First-principles data

r²SCAN+rVV10 with HSE06 band edges predicts that MoTe$_{2}$(0001) (P6$_{3}$/mmc) on Cu$_{2}$CdSnTe$_{4}$(101) (I-42m) has a VBO (MoTe$_{2}$ − Cu$_{2}$CdSnTe$_{4}$) of -0.19 eV and a CBO (MoTe$_{2}$ − Cu$_{2}$CdSnTe$_{4}$) of 0.51 eV.